{"compound": "ring-C5 adsorbed on Ir(211)", "system": "ring-C5: a ring of bare carbon atoms", "method": "optB88-vdW//rev-vdW-DF2", "remark": "the same calculation in rev-vdW-DF2 missed its lab check", "formation energy (against CH4(g) and H2(g)) [eV]": 9.23}
{"compound": "first intermediate in the aqueous cleavage of the Si-N bond of Si(NHSiH3)3-NH2 (a cluster model of silicon nitride) by water (helped by acetic acid)", "system": "3 further explicit waters, etchant at 1 mol/L, associative path; at this point: adduct", "method": "ωB97M-V/SMD//B3LYP-D4", "Si-N Wiberg bond order (bond to the leaving group)": 0.42, "intrinsic atomic orbital charge on the central Si [e]": 1.71, "intrinsic atomic orbital charge on the leaving N [e]": -0.76, "Si-O Wiberg bond order (new bond)": 0.42}
{"compound": "Rh(211) surface with adsorbed Rh(acac)(CO)2", "system": "acac: acetylacetonate", "method": "optB88-vdW//rev-vdW-DF2", "remark": "the same calculation in rev-vdW-DF2 missed its lab check on binding energies; some starts fell apart, so it may be short-lived", "harmonic free energy of adsorption at 10 Pa (200 °C) [eV]": -2.71, "harmonic free energy of adsorption at 10 Pa (300 °C) [eV]": -2.42, "harmonic free energy of adsorption at 10 Pa (400 °C) [eV]": -2.13}
{"compound": "Mo(110) with one threefold-site O atom per two top-layer Mo atoms (2×1 periodicity)", "system": "surface Mo atom (bonded to 2 O and 10 Mo, and to O of the adsorbate; 1.1 Å below the adsorbate-free surface's top heavy atom) beside the adsorbed product of the step H2O → OH* + H* (H2O dissociates at a bond to H), coverage 0.89 per nm²", "method": "r2SCAN+rVV10", "remark": "the product may have lower forms", "shortest bond length Mo-O [Å]": 2.04, "longest bond length Mo-O [Å]": 2.07, "shortest bond length Mo-Mo [Å]": 2.68, "longest bond length Mo-Mo [Å]": 3.17, "bond length Mo-O (to the adsorbate) [Å]": 2.25}
{"compound": "bare RuAl (110) substrate", "system": "surface Ru atom (bonded to 6 Al and 4 Ru, and to Br of the adsorbate; 0.1 Å above the adsorbate-free surface's top heavy atom) beside intact adsorbed HBr, coverage 1.00 per nm²", "method": "RPBE ΔSCF on r2SCAN+rVV10 geometries", "remark": "its lab check passed, but had no case like this; at best metastable, as a reacted form is lower", "core-level Ru 3d5/2 binding-energy shift (relative to the substrate's own line) [eV]": 0.06}
{"compound": "gaseous PdCpF", "system": "name: (cyclopentadienyl)fluoropalladium", "method": "B2GP-PLYP-D3(BJ)//ωB97X-D3(BJ)", "remark": "not checked against measurements; a ground state's spin is unsure", "adiabatic ionization energy [eV]": 7.69, "vertical electron affinity [eV]": 1.68, "adiabatic electron affinity [eV]": 2.09}
{"compound": "the gas-phase dissociation IrOBr⁺ → IrO + Br⁺", "method": "ωB97M-V//ωB97X-D3(BJ)", "remark": "not checked against measurements; unsure, as CCSD(T) disagrees; a ground state's spin is unsure", "dissociation energy at 0 K [eV]": 5.20}
{"compound": "germanium", "space_group": "Fd-3m, #227", "system": "ISF lying in the (111) plane, under 2% tensile biaxial strain in the plane", "method": "r²SCAN", "expansion normal to the fault [Å]": 0.027}
{"compound": "rutile tin dioxide", "system": "interstitial H atom neighboring a Sn vacancy (H_i–V_Sn), charge -2, spin 1/2, about C1 symmetry, nucleus: H with 1 O at 0.98 Å, part of the defect, 3.44 Å from the atom with the most spin", "method": "DD-PBE0 on HSE06 geometries", "isotropic ¹H hyperfine coupling a [MHz]": 0.01, "axial ¹H hyperfine coupling b (A∥ = a + 2b) [MHz]": 1.85, "net spin on the atom (in its Voronoi cell) [electrons]": 0.000}
{"compound": "the reaction HN(CH3)2* → N(CH3)2* + H* on Si-terminated HfSi(210) (axes b < c < a)", "method": "r2SCAN+rVV10//rev-vdW-DF2", "remark": "the same calculation in rev-vdW-DF2 missed its lab check", "activation barrier from the adsorbed reactant [eV]": 1.19, "energy of the transition state relative to the gas-phase reactant [eV]": -0.46}
{"compound": "β-Si3N4(0001) with 6.0 NH2 and 6.0 NH per nm²", "system": "band of the symmetric N-H stretch of weakly hydrogen-bonded NH2 bonded to Si (2 modes per cell) at the reacting site before the step N-H* + SiMe2(NMe2)2 → N-SiMe(NMe2)2* + CH4, 1.5 nm² cell", "method": "r2SCAN+rVV10", "remark": "not checked against measurements", "infrared intensity (per cell, field normal to the surface) [km/mol]": 0.0}
{"compound": "4H-silicon carbide", "system": "interstitial O atom neighboring P substituting for Si (O_i–P_Si), in its lowest form at each charge", "method": "DD-r2SCAN", "remark": "not checked against measurements", "transition level above valence band (+1/-1) [eV]": 2.37, "pressure coefficient of the transition level's height above the valence band (+1/-1) [meV/GPa]": 0, "pressure coefficient of the transition level's depth below the conduction band (+1/-1) [meV/GPa]": 3}
{"compound": "B3 aluminum phosphide", "system": "interstitial B atom (B_i)", "method": "r2SCAN with HSE06 band edges", "remark": "a lower state may be missing; such peaks were too low in GaN", "emission peak if radiative (electron capture at charge +2) [eV]": 0.92}
{"compound": "B replacing Si at the coincidence-lattice interface between Si-terminated CoSi2(111) and Ta-terminated TaN(0001) in the WC structure", "system": "one solute atom per 0.86 nm², matched at 7:12 surface cells, rotated by 10.9°, TaN strained by -2.2% and -2.2%", "method": "RPBE", "remark": "the same calculation in r2SCAN missed its lab check; an idealized interface, with no sites tried inside the TaN; the conductor would break within itself first", "Rice-Wang change in the work of separation per solute atom (negative if embrittling) (solute on the CoSi2 fracture surface) [eV]": 0.94}
{"compound": "amorphous In2O3 (a-In2O3)", "system": "In atom (bonded to 5 O at 2.09 to 2.28 Å), defect-free, quenched sample 1", "method": "LAK on r2SCAN geometries", "remark": "such values missed their lab check, which had only other elements; a learned potential made the glass", "quadrupole coupling C_Q of ¹¹⁵In [MHz]": 264}
{"compound": "a-ZrO2/a-Al2O3 stack", "system": "O atom (bonded to 4 Zr at 2.12 to 2.29 Å; 4.4 Å into the amorphous ZrO2 from the interface) in a stack", "method": "HSE06 ΔSCF", "remark": "atoms' shifts narrowly missed their lab check; one small model of the interface", "core-level O 1s binding-energy shift (relative to the mean line inside the amorphous ZrO2) [eV]": 0.31}